Crystal; Symmetry; Method; Depth of absorption at 30.4 nm by TDDFT [nm]; Depth of absorption at 58.4 nm by TDDFT [nm]; Reflectance at 30.4 nm by TDDFT [%]; Reflectance at 58.4 nm by TDDFT [%]
PtB2; R-3m; DFT (LDA); 15.0; 6.1; 1.8; 26.6